Cs₂Cu(SeO₄)₂·4H₂O in P2₁/c, no. 14; DFT (r2SCAN); magnetisation μ_0M: 0.035 T
CuMnBaAs₂ in I4̄m2, no. 119; DFT (r2SCAN); magnetisation μ_0M: 0.42 T; degree of spin polarisation at the Fermi energy: 100 %
RuLiKF₆ in P312, no. 149; DFT (r2SCAN); magnetisation μ_0M: 0.17 T
Al₃Mn₂La in P6/mmm, no. 191; DFT (r2SCAN); magnetisation μ_0M: 0.73 T; degree of spin polarisation at the Fermi energy: -18 %